Crystal & Space group & System & Theory & Energy relative to the unstrained cell [meV/atom] & Uniaxial stress, positive in tension [GPa] \\
\hline
Zr6NiZn & Pm-3 & uniaxially strained by -1.6% along [111] & PET-MAD-S 1.6 (machine-learned potential) & 1.364 & -1.363 \\